rev-vdW-DF2 predicts that the elementary step CHCCHCHO* + * → CCHCHO* + CH* on Pt(111) (remark: this method missed its lab check; the saddle has no imaginary mode on a rigid slab) has an Ea from the adsorbed reactant of 1.07 eV. r2SCAN+rVV10//rev-vdW-DF2 gives the reaction MoCp2Cl2* → MoCpCl2* + (Cp)* on Mo(110) precovered with 6.8 Cl per nm² (1.75 nm² surface supercell) (remark: the same calculation in rev-vdW-DF2 missed its lab check on clean surfaces' barriers; an adsorbed state may be short-lived; the path may rise further; only an estimate, as no saddle converged) an Ea from the adsorbed reactant of 1.35 eV. r2SCAN+rVV10//rev-vdW-DF2 predicts that the reaction CH3N(CH3)CH2CHN(CH3)CH3* → CH3N(CH3)CHCH2* + N(CH3)2* on Ni/Si-terminated NiSi(010) (axes b < a < c) (remark: the same calculation in rev-vdW-DF2 missed its lab check) has an Ea from the adsorbed reactant of 1.34 eV. RPBE//rev-vdW-DF2 gives the reaction AlH3(N(CH3)3)* → AlH2(N(CH3)3)* + H* on Ru(0001) precovered with 1.3 hfac per nm² (1.59 nm² cell, hfac: hexafluoroacetylacetonate) (remark: it may split as it lands) an Ea from the adsorbed reactant of 0.11 eV. rev-vdW-DF2 gives the reaction Ir(MeCp)(cod)* → Ir(MeCp)* + cod* on Ir(111) precovered with 3.7 NH per nm² (1.61 nm² cell, cod: 1,5-cyclooctadiene) (remark: this method missed its lab check on clean surfaces' barriers; the layer has a lower arrangement that the search missed; the layer rearranges into a higher form than its reference, and a lower one may exist; the search may have missed a lower arrangement of the layer; the path may rise further; only an estimate, as no saddle converged) an Ea from the adsorbed reactant of 2.59 eV and a saddle-point energy with respect to the gaseous reactant of 1.53 eV. optB88-vdW//rev-vdW-DF2 gives H loss from adsorbed AlH(CH₃)₂ to give Al(CH₃)₂* and H* on the Al/Ni termination of NiAl(110) after preadsorption of 3.2 CH₂CHCH₂/nm² (0.94 nm² surface supercell) (remark: the same calculation in rev-vdW-DF2 missed its lab check on clean surfaces' barriers) an Ea from the adsorbed reactant of 0.33 eV, a saddle-point energy with respect to the gaseous reactant of -1.42 eV and a TS energy shift, covered minus clean surface, gas-referenced of 0.22 eV. RPBE//rev-vdW-DF2 gives HCOOH(ads) → COOH(ads) + H(ads) on MeCp-covered Rh(111) (1.9 MeCp/nm²) (1.57 nm² surface supercell) (remark: the reactant is unbound in this method, so this means little) an Ea from the adsorbed reactant of 0.42 eV. rev-vdW-DF2 gives the reaction Si2Cl6* → SiCl2SiCl3* + Cl* on Si-terminated CoSi2(111) precovered with 8.1 Cl per nm² (1.12 nm² cell) (remark: this method missed its lab check on clean surfaces' barriers; the surface itself rearranges; the saddle has no imaginary mode on a rigid slab; the layer rearranges into a higher form than its reference, and a lower one may exist; the saddle is mainly another motion than the bond's breaking) an Ea from the adsorbed reactant of 3.75 eV. RPBE//rev-vdW-DF2 gives the reaction MoOCl4* → MoCl4* + O* on Si-terminated tetragonal MoSi2(112) precovered with 5.6 I per nm² (1.24 nm² cell) (remark: the surface itself rearranges; the layer rearranges into a higher form than its reference, and a lower one may exist; the barrier may be too high, as the path starts above the reactants' lowest state; the search may have missed a lower arrangement of the layer; the reactant is unbound in this method, so this means little) an Ea from the adsorbed reactant of 2.32 eV. RPBE//rev-vdW-DF2 gives the reaction Al(N(CH3)2)Cl2* → Al(N(CH3)2)Cl* + Cl* on Al/Cu-terminated η2-CuAl(001) (axes b < c < a) an Ea from the adsorbed reactant of 0.47 eV and a saddle-point energy with respect to the gaseous reactant of -1.02 eV. rev-vdW-DF2 gives the reaction Ru(Me-amd)(CO)* → Ru(CO)* + Me-amd* on Al/Ru-terminated RuAl(110) (Me-amd: N,N'-dimethylacetamidinate) (remark: this method missed its lab check) an Ea from the adsorbed reactant of 0.67 eV. RPBE//rev-vdW-DF2 gives the reaction SiH3Cl* → SiH2Cl* + H* on Si-terminated tetragonal WSi2(112) precovered with 4.8 CH3 per nm² (1.24 nm² cell) (remark: the surface itself rearranges; the layer rearranges into a higher form than its reference, and a lower one may exist; the reactant is unbound in this method, so this means little) an Ea from the adsorbed reactant of 1.94 eV. rev-vdW-DF2 gives AlH₃* → AlH₂* + H* on Al/Cu-terminated θ-CuAl₂(101) (remark: this method missed its lab check) an Ea from the adsorbed reactant of 0.20 eV and a saddle-point energy with respect to the gaseous reactant of -1.39 eV. RPBE//rev-vdW-DF2 predicts that the reaction cyclo[C(CH3)CH2CH2CHCH]* → MeCpH* + H* on Hf/N-terminated HfN(100) (MeCpH: 1-methylcyclopentadiene) has an Ea from the adsorbed reactant of 1.22 eV. rev-vdW-DF2 gives the reaction ScCp2Cl* → ScCp2* + Cl* on Al/Sc-terminated Al3Sc(111) precovered with 6.9 Cl per nm² (2.03 nm² cell) (remark: this method missed its lab check on clean surfaces' barriers; an adsorbed state may be short-lived; the barrier may be too high, as the path starts above the reactants' lowest state) an Ea from the adsorbed reactant of 0.84 eV. RPBE//rev-vdW-DF2 gives the reaction SiH2Cl2* → SiHCl2* + H* on Si-terminated MnP-type RhSi(011) (axes b < a < c) precovered with 4.4 PF3 per nm² (1.58 nm² surface supercell) (remark: the reactant is unbound in this method, so this means little) an Ea from the adsorbed reactant of 1.49 eV. RPBE//rev-vdW-DF2 predicts that the reaction SiH2I2* → SiHI2* + H* on Si-terminated PtSi(011) (axes b < a < c) precovered with 17.7 Pt per nm² (1.58 nm² cell) (remark: an adsorbed state may be short-lived; it may split as it lands; the saddle is mainly another motion than the bond's breaking) has an Ea from the adsorbed reactant of 0.04 eV. rev-vdW-DF2 predicts that the reaction AlCpI2* → AlI2* + (Cp)* on Al-terminated D023-ZrAl3(110) (remark: this method missed its lab check) has an Ea from the adsorbed reactant of 0.39 eV and a saddle-point energy with respect to the gaseous reactant of -2.09 eV. optB88-vdW//rev-vdW-DF2 predicts that the elementary step H₂* → 2 H* on the Al/Co-terminated (110) surface of CoAl bearing 3.3 preadsorbed N(CH₃)₂ per nm² (0.91 nm² surface supercell) (remark: the same calculation in rev-vdW-DF2 missed its lab check on clean surfaces' barriers; the saddle is mainly another motion than the bond's breaking) has an Ea from the adsorbed reactant of 0.15 eV, a reverse reaction barrier with respect to separately adsorbed products of 1.41 eV and a saddle-point energy with respect to the gaseous reactant of 0.04 eV. r2SCAN+rVV10//rev-vdW-DF2 gives the reaction Al(CH3)Cl* → AlCl* + CH3* on Co(0001) (remark: the same calculation in rev-vdW-DF2 missed its lab check) an Ea from the adsorbed reactant of 0.34 eV.